Calculated properties

HgZnSTe in R3m, neutral Te interstitial, 28-atom cell
functional: PBE+D3
calculated energy gap between occupied and unoccupied states: 0.206 eV

CuPt-ordered In₀.₅Ga₀.₅As in R3m, rhombohedral, neutral antisite gallium on the arsenic sublattice (next to 1 Ga and 3 In), simulation box of 28 atoms
functional: HSEsol
calculated energy gap between occupied and unoccupied states: 0.000 eV
total magnetization of the cell: 0.000 Bohr magnetons
max. atomic spin moment ms: 0.000 Bohr magnetons